Computed values

Au2Ag (P63/mmc) / r2SCAN meta-GGA / volume 17.8 Å³/atom
sphalerite SeZn, -1.5% (001) biaxial strain / mBJ / calculated smallest direct gap 2.652 eV; vs lab value: unstrained SeZn (F-43m): band gap = 2.8 eV (0 K)
BrSbSi (P3m1, no. 156) / rev-vdW-DF2 / formation energy -0.01 eV/atom
ordered CdS0.5Se0.5 (P4/nmm, no. 129) / DFT-LDA / volume 20.7 Å³/atom
Au-Pd compound AuPd (P4/mmm, no. 123), in the AuCu lattice / DFT (PBE) / resistivity times mean free path, ρλ (in the basal plane) 7.674 10⁻¹⁶ Ω m² / resistivity times mean free path, ρλ (along c) 9.828 10⁻¹⁶ Ω m² / Poisson's ratio (Hill average) 0.421 / longitudinal speed of sound in a polycrystal 4.349 km/s / transverse speed of sound in a polycrystal 1.610 km/s / elastic Debye temperature 220.6 K
mercury aluminum gallium selenide HgAlGaSe4 (I-4, no. 82) / r2SCAN meta-GGA / volume 26.1 Å³/atom
Al2As2GaP (P3m1, no. 156) / r2SCAN meta-GGA / shear modulus (Hill average) 48.13 GPa / Young's modulus (Hill average) 120.1 GPa / elastic constant C11 152.9 GPa / elastic constant C12 48.10 GPa / elastic constant C13 38.05 GPa
ordered Ga0.5Al0.5P (P3m1, no. 156) / DFT (PBE) / shear modulus (Hill average) 47.84 GPa / Young's modulus (Hill average) 119.5 GPa / elastic constant C13 35.37 GPa / elastic constant C33 172.0 GPa / elastic constant C44 39.11 GPa
Ge3Si5C4 (Pm), +2.4% biaxial strain in the (100) plane, other dimensions held / r2SCAN meta-GGA / mean distance to the nearest neighbour 1.965 Å / shortest distance from Si to its first shell of neighbours 1.856 Å / longest distance from Si to its first shell of neighbours 2.504 Å
calcium titanium tin oxide Ca2TiSnO6 (Pmm2, no. 25) / optB86b-vdW (remark: doubtful) / mean electron effective mass 1.80 m_e
zirconium oxide ZrO2 (P3_121, no. 152) / MACE-MPA-0+D3(BJ) (machine-learned potential) / formation energy -3.13 eV/atom; vs lab value: ZrO2 (phase not stated): formation enthalpy = -1096.7 kJ/mol, or -3.7889 eV/atom
Ag2H6SeSO10 (P1), on the lattice of Na2H6SeSO10 / vdW-DF-C09 / calculated band gap 1.55 eV